Calculated properties

formula	method	remark	result
the aqueous equilibrium [Bi(OH)3] + H2O ⇌ [Bi(OH)4]⁻ + H⁺	DLPNO-CCSD(T)/CBS//B3LYP-D4 plus ωB97M-V/SMD solvation with no outer waters and a literature proton hydration energy	the same calculation in ωB97M-V/SMD missed its lab check; the method's mean absolute error on like measurements is 4.4 log units	pKa at 25 °C 19.0
the aqueous equilibrium [Pt(OH)3(H2O)3]⁺ ⇌ [Pt(OH)4(H2O)2] + H⁺	ωB97M-V/SMD//B3LYP-D4 with 12 explicit outer waters	this method missed its lab check; the method's mean absolute error on like measurements is 1.6 log units	pKa at 25 °C 4.5; standard Gibbs energy of reaction at 25 °C 25.9 kJ/mol